DFT results

Crystal & Space group & Case & expt. & Theory & Remark & Electron affinity (EA) [eV] \\
\hline
orthorhombic Ca$_3$InN$_3$ & Cmcm & (001) surface plane, thickness t = 7.5 Å & - & HISS & - & 2.71 \\
tetragonal BaBiLi & P4/nmm & (100) surface plane, thickness t = 10.0 Å & - & r²SCAN & - & 2.25 \\
orthorhombic HfS$_4$Sr$_2$ & Pbam & (100) surface plane, thickness t = 14.6 Å & - & HSE06 & - & 3.23 \\
monoclinic ordered GaP$_{0.5}$As$_{0.5}$ & P2$_1$/m & (010) surface plane, thickness t = 17.6 Å & - & HSE12 & - & 3.98 \\
tetragonal H$_4$K$_2$Mg & I4/mmm & (001) surface plane, thickness t = 13.4 Å & - & HSE12s & - & 0.64 \\
monoclinic Br$_6$K$_2$V & C2/m & (110) surface plane, thickness t = 11.7 Å & - & r²SCAN & - & 5.74 \\
ordered Zr$_{0.5}$Ti$_{0.5}$O$_2$ & - & (110) film, thickness ≈ 7 Å, indexed as {100} in the underlying tetragonal cell & - & HSE06 & - & 4.33 \\
Sn$_2$Sr$_5$ & - & (001) film, ≈8 Å thick, Sn → Pb substitution at the outermost Sn sites & - & PBEsol & - & 2.99 \\
monoclinic BiCuSnTe$_3$ & P2$_1$/m & (110) surface plane, thickness t = 7.7 Å & - & r²SCAN & - & 3.97 \\
Ga6PAs5 & C2 & (100) surface, 11.9 Å film & - & LDA & - & 4.09 \\
GeO$_6$Pd$_2$ & - & $\mathrm{N_{O}}$ defect (next to 2 Ge and 1 Pd) in a sheet, 1 of 30 replaced & - & HISS & doubtful & 5.82 \\
tetragonal tin disulfide (SnS$_2$) & I$\bar{4}$2d & (110) surface plane, thickness t = 8.1 Å & SnS2 (P-3m1): electron affinity 4.2 eV & MS0 & - & 4.78 \\
monoclinic AgBS$_2$ & C2/c & (001) surface plane, thickness t = 9.2 Å & - & LDA & - & 4.42 \\
rhombohedral F$_6$MoZn & R$\bar{3}$ & (11$\bar{2}$0) surface plane, thickness t = 5.2 Å & - & HSE06 & - & 4.10 \\
Ca2PtO4 & Pbam & (100) surface, 14.3 Å film & - & vdW-DF-C09 & - & 3.39 \\
monoclinic As$_2$GaIn$_3$N$_2$ & Cm & (010) surface plane, thickness t = 7.7 Å & - & PBEsol & - & 4.38 \\
monoclinic O$_2$RbSb & C2/c & (001) surface plane, thickness t = 4.7 Å & - & BEEF-vdW & - & 2.04 \\
monoclinic strontium orthogermanate (Sr$_2$GeO$_4$) & P2$_1$/m & (110) surface plane, thickness t = 7.9 Å & - & HSE06 & - & 1.13 \\
monoclinic AgBi$_2$ClS$_3$ & P2$_1$/m & (010) surface plane, thickness t = 4.0 Å & - & LAK & - & 3.68 \\
Mg3SnSe4 & I-42m & (100) surface, 6.1 Å film & - & HSE06 & - & 3.96 \\
trigonal GeIO$_6$Rb & P312 & (11$\bar{2}$0) surface plane, thickness t = 10.1 Å & - & PBEsol & - & 5.49 \\
monoclinic Ca$_5$MgS$_6$ & C2/m & (010) surface plane, thickness t = 5.9 Å & - & r²SCAN+D4 & - & 2.12 \\
Li2ZrF6 & P-31m & (10-11) surface, 9.5 Å film & - & PBEsol & - & 3.32 \\
monoclinic GdO$_2$ & C2/m & (010) surface plane, thickness t = 3.9 Å & - & HISS & - & 1.10 \\
FI$_2$La & - & sheet & - & r²SCAN & - & 3.70 \\
orthorhombic In$_2$P$_4$Sr$_3$ & Pnnm & (001) surface plane, thickness t = 8.6 Å & - & PBEsol & - & 3.22 \\
NbVO5 & P4/nmm & (100) surface, 6.8 Å film & - & r²SCAN & - & 5.24 \\
rhombohedral AsCdSbSn & R3m & (11$\bar{2}$0) surface plane, thickness t = 8.9 Å & - & r²SCAN+SOC & - & 4.41 \\
rhombohedral cadmium iodide (CdI$_2$) & R$\bar{3}$m & sheet, 4 monolayers & - & SCAN+rVV10 & - & 3.91 \\
CdZnS2 & Pna21 & (100) surface, 10.2 Å film & - & r²SCAN & - & 3.96 \\
Cs2HgSnTe4 & I-42m & (100) surface, 9.0 Å film & - & r²SCAN+D3(BJ) & - & 3.78 \\
Re₂SSeTe₂ & P1̄ & atomically thin sheet, 2-layer stack & - & mBEEF & - & 4.24 \\